Computed values

With ωB97M-V//ωB97X-D3(BJ), we obtain for the gas-phase ion-pair formation e⁻ + AlCl3(PMe3) → AlCl3⁻ + PMe3⁺ + e⁻ (remark: not checked against measurements) a 0 K thermochemical limit for the reaction of 8.08 eV. Calculations on the dissociative attachment process e + WOBr₃ → Br + WOBr₂⁻ in the gas phase with CCSD(T)//ωB97X-D3(BJ) (remark: not checked against measurements; some of this molecule's thresholds have a large triples correction) yield a 0 K thermochemical limit for the reaction of 1.03 eV. Calculations on a top Al atom (originally bonded to 3 O and 3 F) carrying 2 dmae (the surface has 2 F fewer; dmae = 2-dimethylaminoethoxide) on F-terminated α-Al₂O₃(0001) (15.3 F/nm²) (1.37 nm² slab cell) with r2SCAN+rVV10 (remark: a state may be metastable) yield a Bader charge q of the aluminum atom of 2.60 e, a combined Bader charge of the ligands of -1.64 e, a displacement of the Al atom toward the vacuum of 0.07 Å, a minimum Al-surface bond length of 1.78 Å and a number of bonds still linking the Al atom to the surface of 4. Calculations on the gas-phase EI fragmentation pathway LaCl₃(C₂H₄) + e⁻ → [LaCl₃]⁺ + C₂H₄ + 2e⁻ with B2GP-PLYP-D3(BJ)//ωB97X-D3(BJ) (remark: not checked against measurements) yield a 0 K thermochemical limit for the reaction of 10.86 eV. With RPBE//PBE0-D3(BJ), we obtain for the gas-phase reaction Al(dmap)Cl2 → Al(CH3)Cl2 + CH3N(CH3)CH2CHO (dmap: 1-dimethylamino-2-propoxide) (remark: the same calculation in ωB97M-V missed its lab check on main-group barriers) a single-step activation enthalpy at 298 K of 259.0 kJ mol⁻¹. Calculations on the gas-phase dissociative electron attachment e⁻ + SiH3Me → SiH3 + CH3⁻ with ωB97M-V//ωB97X-D3(BJ) (remark: not checked against measurements) yield a 0 K thermochemical limit for the reaction of 3.76 eV. With transition-state theory on rev-vdW-DF2//r2SCAN+rVV10, we obtain for the reaction Ru(tmm)(CO)3 → RuC7H6O3* (in which the surface's Si-N bond parts; Ru(tmm)(CO)3 = tricarbonyl(trimethylenemethane)ruthenium) on amorphous Si₂N₂O (1.7 NH₂/nm², 3.4 OH/nm², 3.4 NH/nm²) (1.18 nm² supercell, gas pressure 10 Pa) (remark: this method missed its lab check on sticking probabilities; its edge-sharing tetrahedra may be unusually reactive; one patch of a glass that a learned potential made; the slab has a lower form; with estimated vibrations) a log10 of the net rate per site in s⁻¹ at 150 °C, ignoring competing reactions of -18.4, a log10 of the net rate per site in s⁻¹ at 250 °C, ignoring competing reactions of -15.1, a log10 of the net rate per site in s⁻¹ at 350 °C, ignoring competing reactions of -12.8 and a log10 of the net rate per site in s⁻¹ at 450 °C, ignoring competing reactions of -11.4. Calculations on indium incorporated on the hafnium sublattice (In_Hf) in hafnon (HfSiO₄) with DD-RSH-CAM (remark: this charge state isn't settled) yield a d_min(In–O), q = +1 of 2.07 Å, a magnitude of the In displacement from its lattice site for defect charge +1 of 0.26 Å, a d_min(In–O), q = 0 of 2.12 Å, a magnitude of the In displacement from its lattice site for defect charge 0 of 0.14 Å, a d_min(In–O), q = -1 of 2.16 Å and a magnitude of the In displacement from its lattice site for defect charge -1 of 0.00 Å. Calculations on zirconium incorporated on the titanium sublattice (Zr_Ti) in tetragonal perovskite BaTiO₃ with r2SCAN meta-GGA (remark: the perfect host is probably unstable at 0 K; this charge state isn't settled) yield a d_min(Zr–O), q = +1 of 2.04 Å and a magnitude of the Zr displacement from its lattice site for defect charge +1 of 0.07 Å. With a collision-limit estimate on CCSD(T)//PBE0-D3(BJ), we obtain for the gas-phase reaction Zr(NHMe)(NMe2)3 → Zr(NMe2)3 + NHMe (remark: not checked against measurements) an upper-limit estimate of log10(k∞ / s⁻¹) at T = 200 °C of -24.1, an upper-limit estimate of log10(k∞ / s⁻¹) at T = 300 °C of -16.7 and an upper-limit estimate of log10(k∞ / s⁻¹) at T = 400 °C of -11.4. With PBEsol on HSE06 geometries, we obtain for the model's only Si atom bonded to two Ge, one H and one Si in the Si0.75Ge0.25 in a stack of HfO2/SiO2 on Si0.75Ge0.25(001) strained to Si (remark: atoms' shifts narrowly missed their lab check; one small model of the interface; the alloy is an ordered stand-in; the frozen core made Si's shifts 12% too large in test molecules) an initial-state Si 2p binding-energy shift (relative to the mean line inside the Si0.75Ge0.25) of -0.21 eV. With LAK on r2SCAN geometries, we obtain for an O atom (bonded to 2 In and 2 Ga; 2.83 Å from the defect) at an O vacancy holding two H (charge +2; as one H on metal and a hydroxyl; the missing O was bonded to 3 In and 1 Ga; nearest metals Ga at 1.9 Å, In at 2.3 Å, In at 2.4 Å, In at 2.6 Å and In at 3.5 Å) in low-density a-InGaZnO₄ model with ρ = 5.53 g·cm⁻³ (remark: such values missed their lab check; a learned potential made the glass; includes a lasting rearrangement of the glass) a ¹⁷O quadrupolar coupling constant C_Q of 3.70 MHz. Calculations on the etch step *AlCl + *Cl → AlCl2(g) (the Al is an adatom, and takes Cl from the terrace) on Cl-covered NiAl(110) (1.1 Cl/nm² on the terrace) (0.92 nm² slab cell) with r2SCAN+rVV10 (remark: not checked against measurements) yield an E_rxn to the adsorbed product state of -0.33 eV. With r2SCAN meta-GGA, we obtain for Mo on Zr's site at the I2 stacking fault on (0001) in Zr (P63/mmc) (remark: this method missed its lab check; a lower structure may be missing) a change in fault energy per 1% of sites, estimated for a dilute random solid solution of -13.2 mJ/m². With PBEsol + Landauer transport, we obtain for Si at the Σ7 (321)[-111] symmetric tilt grain boundary in fcc Ir (substituting for Ir, 3.62 solute atoms per nm²) (remark: the same calculation in r2SCAN missed its lab check on pure metals' clean boundaries; the solute changed the boundary's structure; the functionals differ widely on the added resistance; may not be converged) a solute-induced increase in specific grain boundary resistance of -0.060 fΩ m², an ASR (area-specific resistance) of 0.664 fΩ m², a mean electron reflectivity of 57.3 % and an area-normalized Landauer conductance of 0.8623 ×10¹⁵ S/m². Calculations on the tetragonal P42/nmc phase of HfO₂ with Gd (12.5% of cation sites) and Si (6.25% of cation sites), charge-balanced by vacancies on 3.12% of the O sublattice (σ = 0, single SQS configuration, Hf₂₆Gd₄Si₂O₆₂) with r2SCAN+rVV10 (remark: not checked against measurements; the tetragonal cell is distorted, and is tetragonal only on average) yield a tr(ε∞)/3 of 4.54. With LAK on r2SCAN geometries, we obtain for an O atom (bonded to 1 In, 1 Ga and 1 Zn; 2.88 Å from the defect) at an O vacancy (charge +2; the missing O was bonded to 1 Ga and 3 Zn; nearest metals Zn at 2.2 Å, Ga at 2.5 Å, Zn at 2.6 Å, Zn at 2.7 Å and Zn at 3.4 Å) in a-InGaZnO (In:Ga:Zn = 1:3:6) (remark: such values missed their lab check; a learned potential made the glass) a ¹⁷O quadrupolar coupling constant C_Q of 5.41 MHz. With ωB97M-V//ωB97X-D3(BJ), we obtain for gaseous Ir(cod)⁻ (anion of: (1,5-cyclooctadiene)iridium) a 2S+1 (ground state) of 3. With CCSD(T)//ωB97X-D3(BJ), we obtain for the gas-phase reaction e + PtF₃ → PtF₂ + F⁺ + 2e (remark: not checked against measurements) a 0 K thermochemical limit for the reaction of 19.50 eV. Calculations on an O atom (bonded to H and C, and to Hf of the surface; donating an H bond to O) of intact adsorbed MeOH on a-HfO₂ with OH coverage of 6.7 nm⁻² (surface concentration Γ = 0.84 nm⁻²) with r2SCAN+rVV10 (remark: one small patch, and a learned potential made the glass) yield a bond length d(O-H) of 1.00 Å, a bond length d(O-C) of 1.43 Å, an adsorbate–surface O–Hf bond length of 2.29 Å, a d(H···O) of the donated H-bond of 1.69 Å and a height h above the top non-H atom of the adsorbate-free slab of -0.9 Å. With r2SCAN+rVV10, we obtain for a C atom (bonded to 3 H and O) of intact adsorbed SiMe3(OMe) on adsorbate-free W (110) facet (surface concentration Γ = 0.88 nm⁻²) a shortest C-H bond distance of 1.09 Å, a distance from C to its farthest bonded H neighbor of 1.11 Å, a bond length d(C-O) of 1.44 Å and a height h above the top non-H atom of the adsorbate-free slab of 2.9 Å. Calculations on interstitial Cl in rutile MgF2 (P42/mnm) with r2SCAN with HSE06 band edges (remark: a lower state may be missing; such peaks were too low in GaN) yield a PL peak position for radiative electron capture by the 0 charge state of 2.95 eV. With optB88-vdW//rev-vdW-DF2, we obtain for *W(CO)₅ → *W(CO)₄ + *CO on the Si-terminated (112) facet of tetragonal-phase WSi₂ (remark: the same calculation in rev-vdW-DF2 missed its lab check) an activation barrier relative to the adsorbed reactant of 0.68 eV. Calculations on polar orthorhombic (space group No. 29) ZrO₂ with Si on 3.12% of cation sites and uncompensated V_O on 1.56% of the O sublattice (cell relaxed to zero stress, single Zr₃₁SiO₆₃ SQS, all units switched together via the tetragonal structure) with r2SCAN+rVV10 (remark: this method missed its lab check; real films switch at far lower fields) yield an intrinsic Ec from the steepest slope of the path (forward) of 7.3 MV/cm and an Ec,int from the path's maximum slope, backward direction of 6.6 MV/cm.